When a Cl atom (bonded to Ti) of intact adsorbed TiCl4 on bare anatase-phase TiO₂ (101) substrate (coverage 0.86 per nm²) is calculated with r2SCAN+rVV10, the Cl–Ti bond length is 2.22 Å and the perpendicular height above the outermost heavy atom of the adsorbate-free substrate is 3.4 Å.